Simulation summary

Crystal & Space group & Method & Maximum site-projected spin moment [Bohr magnetons] \\
\hline
MnPTe3 & C2, no. 5 & LDA+U & 3.910 \\